Computed values

- orthorhombic Sc5AlN6 [Cmmm]: PET-OMat-S (machine-learned potential) formation energy -1.8 eV per atom
- Mg4In3Ga [P4/mmm]: optB86b-vdW (remark: doubtful: it includes the strain energy of another functional's geometry) formation energy -0.1 eV per atom
- MgHf3N4 [Pm-3m]: SCAN formation energy -1.9 eV per atom
- InTlSe2 [R3m]: PET-OMAD-S (machine-learned potential) formation energy -0.4 eV per atom
- orthorhombic TaIrZn [Imm2]: SOGGA (remark: doubtful: it includes the strain energy of another functional's geometry) formation energy -0.3 eV per atom
- cubic NbRuRhGa [F-43m]: MS0 formation energy -0.5 eV per atom
- monoclinic Sr2PdPtAs2 [Pc]: optB88-vdW (remark: doubtful: it includes the strain energy of another functional's geometry) formation energy -1.0 eV per atom
- trigonal Pd2AgSn2 [P-3m1]: r²SCAN+D3(BJ) formation energy -0.4 eV per atom
- orthorhombic CoNiSi2 [Pmc21]: DFT (r2SCAN) formation energy -0.5 eV per atom
- La3SnO [Pm-3m]: AM05 formation energy -1.6 eV per atom
- trigonal Hf2S2SeTe [P3m1]: rev-vdW-DF2 formation energy -1.5 eV per atom
- InBiSe4 [P2/c]: DFT (r2SCAN) formation energy -0.3 eV per atom
- Al4CS4 [Cmc21]: rMS-RPBEl formation energy -0.8 eV per atom
- hexagonal CaZnSn [P63/mmc]: DFT-PBEsol formation energy -0.5 eV per atom
- ZrTiSi2 [Pmn21]: rMS-RPBEl (remark: doubtful: it includes the strain energy of another functional's geometry) formation energy -0.8 eV per atom
- cubic HfAuIn [F-43m]: DFT (r2SCAN) formation energy -0.5 eV per atom
- monoclinic Sr4TiSnO8 [C2/m]: hybrid DFT (HSE06) (remark: doubtful: it includes the strain energy of another functional's geometry) formation energy -2.8 eV per atom
- MgAl2S4 [R-3m]: BEEF-vdW formation energy -1.3 eV per atom
- monoclinic MgHgZnTe3 [Cm]: DFT (r2SCAN) formation energy -0.6 eV per atom
- W2RuPt [Pmmm]: OFR2 formation energy -0.1 eV per atom
- monoclinic Au2MgSiSe2Te2 [C2]: DFT-PBEsol formation energy -0.3 eV per atom
- RuNiCuAl2 [I4mm]: hybrid DFT (HSE06) (remark: doubtful: it includes the strain energy of another functional's geometry) formation energy -0.6 eV per atom
- monoclinic SbAsTeSe2 [Cm]: vdW-DF3-opt2 (remark: doubtful: it includes the strain energy of another functional's geometry) formation energy -0.1 eV per atom
- cubic LiMoOsAl [F-43m]: DFT (r2SCAN) formation energy -0.3 eV per atom
- tetragonal HfNi4 [I4/m]: MACE-MPA-0 (machine-learned potential) formation energy -0.3 eV per atom
- tetragonal Cs3ScF6 [I4/m]: PET-MAD-S 1.6 (machine-learned potential) formation energy -3.6 eV per atom
- tetragonal ZrCuGeSi [P4/nmm]: DFT (LDA) formation energy -0.6 eV per atom
- orthorhombic BaYAgSe3 [Cmcm]: DFT-PBEsol formation energy -1.6 eV per atom
- rhombohedral B5P3AsSb [R3m]: DFT (r2SCAN) formation energy -0.1 eV per atom
- GaAl4BAs6 [Cm]: PBEsol+D3(BJ) (remark: doubtful: it includes the strain energy of another functional's geometry) formation energy -0.2 eV per atom
- Ti4RuAlC2 [P-6m2]: hybrid DFT (HSE06) formation energy -0.8 eV per atom
- ZnCN2 [R-3m]: vdW-DF3-opt1 formation energy -0.1 eV per atom